Formula	System	Theory	Remark	Log10 of the uptake rate on Mo(110) over that on SiO2 (250 °C)
clean Mo(110) vs. amorphous SiO2 with 4.1 OH/nm²	initial uptake of TaCl5 after the inhibitor (dimethylamino)trimethylsilane (100 Pa; a layer with a one-molecule gap in each cell wherever it stays), precursor at 10 Pa	transition-state theory on r2SCAN+rVV10 (no better than guessing on published processes)	this method missed its lab check on sticking probabilities; first steps on ideal surfaces, not a film's selectivity; one patch of a glass that a learned potential made; the slab has a lower form; this approach missed its lab check on selectivity; uptake on Mo(110) may be too high	4.4